| Formula | Space group | Case | Theory | Remark | Result |
|---|---|---|---|---|---|
| NaLi2In3Se3S3 | P31m | - | r²SCAN | - | incompressibility 48 GPa |
| Bi2Sb2C3H6Te5Cl2 | P1 | - | rev-vdW-DF2 | - | mass per unit volume 5.21 g/cm3; formation energy ΔE_cp relative to the most competing phases 27 meV per atom |
| Nb2CaO4 | No. 57 | - | HSE06 | - | theoretical minimum vertical gap between the valence and conduction bands 2.35 eV |
| PON | No. 88 | - | a learned potential, at 300 K with vibrations, on a structure that the potential relaxed and DFT didn't | - | vibrationally corrected equilibrium volume at 300 K (machine learning interatomic potential) 15.36 A^3/atom |
| TaTiSc3 | No. 62 | - | r²SCAN | - | maximum on-site magnetic moment 0.82 μB; magnetic polarization J 0.00 T; modulus of the electron spin polarization P(E_F) 0.00 %; energetic preference for ferromagnetism over the lowest-lying alternative ordering -20 meV per magnetic atom |
| Y6BeI12 | Pm | - | HSE06+D3 | relaxed again to a c axis 6% shorter than its try's | maximum phonon frequency ω_max at Γ (HSE06, no NAC) 599 cm^-1; fraction of the total IR intensity in the strongest line (HSE06) 27 %; IR intensity of the strongest mode (HSE06) 402 km/mol per formula unit; total IR intensity per unit volume (HSE06) 2.37 km/mol per Å³; wavenumber of the most intense infrared band calculated with HSE06 599 cm^-1 |
| HoBO3 (01-12) surface | No. 167 | - | r²SCAN | - | surface energy 1.10 J m⁻² |
| Sc3ZnO | Pm-3m | spin-orbit: if heavy | anisotropic Eliashberg theory in r2SCAN | - | superconducting transition temperature from anisotropic Eliashberg theory in r2SCAN, including any correction for spin-orbit coupling 0.0 K |
| InRhMg | No. 189 | - | r²SCAN | - | net magnetization 0.00 μB per atom |
| Si2C | P42/ncm | - | r²SCAN | - | formation energy from the elements 0.03 eV atom⁻¹ |
| spinel Co2MgO4 | - | - | DD-r2SCANH | - | theoretical band gap 4.36 eV |
| Nd3ON2 | P-3m1 | - | r²SCAN | - | G-modulus 27 GPa; Young's modulus 74 GPa |
| CrSm6O12 | No. 148 | - | HSE06 | 4f levels left out | theoretical band gap 1.76 eV |
| HfScB4 | No. 51 | - | r²SCAN | - | atomic volume 9.9 A^3/atom |
| GaSi4As | No. 19 | - | r2SCANh | without LO-TO splitting | highest-frequency Γ mode without LO–TO splitting 492 cm^-1 |
| CuNaO | No. 139 | - | r2SCAN+U | - | incompressibility 53 GPa |